Simulation summary

compound  space group  theory  result
tetragonal Cr$_{3}$Si$_{4}$  #139  PBEsol  bulk modulus 218 GPa
tetragonal Fe$_{4}$ZrGe$_{2}$  #136  HSE06  theoretical band gap 0.00 eV